Q: What does linear response in PBEsol, with spin-orbit coupling give for PtAg3 in Pm-3m?
A: The λ with SOC is 0.13.

Task: estimate the linear response in PBEsol, with spin-orbit coupling result for WZnAl2 in I4/mmm.
Answer: λ with SOC 0.070

Task: estimate the linear response in PBEsol, with spin-orbit coupling result for Bi4ZnLa2 in P-4m2.
Answer: λ with SOC 0.37

Q: What does linear response in PBEsol, with spin-orbit coupling give for Hf3Te2 in I4/mmm?
A: The λ with SOC is 0.39.